HSE06 gives orthorhombic rubidium gold telluride RbAuTe in Pmma a computed direct band gap of 1.60 eV.

HSE06 predicts that cubic potassium sodium magnesium fluoride KNaMg2F6 in Fm-3m has a computed direct band gap of 8.79 eV.